When the (10-10) surface of TaN in P-62m, #189 is calculated with DFT-r2SCAN, the surface energy γ is 3.3 J m⁻². We ran DFT-r2SCAN on BiTlKF6 in Pc, #7 and found that its G is 16 GPa and its E is 42 GPa. When NbSeO4 in P2_1/c, #14 is calculated with r2SCAN+rVV10, the calculated density is 4.25 g/cm³, the decomposition energy (negative if stable) is 153 meV per atom and the atomization energy per atom is 5.33 eV atom⁻¹. When the (10-12) surface of Cr2Zn in P-3m1 is calculated with DFT-r2SCAN, the electron work function is 3.8 eV. When MoO2 in Fm-3m, #225 is calculated with r2SCAN+U, the calculated density is 7.06 g/cm³. As measured, MoO2 (rutile-type) has a density of 6.47 g/cm³. When FeSbO3 in R-3, #148 is calculated with r2SCAN+U+rVV10, the computed smallest direct band-gap energy E_g,dir is 2.11 eV. We ran DFT-r2SCAN on WTi2B2C2 in P-6m2, #187 and found that its volume is 10 A^3/atom. When BeIrFe2 in P4_2/mmc, #131 is calculated with r2SCAN with spin-orbit coupling in second variation, the orbital contribution μ_L to the moment of the most magnetic atom in r²SCAN is 0.069 Bohr magnetons.